When Co2AlSi2 in P-3m1, trigonal is calculated with optB88-vdW, the near-Fermi-level density of states (DOS, window half-width ≈ 0.4 eV) is 0.333 states/eV per atom.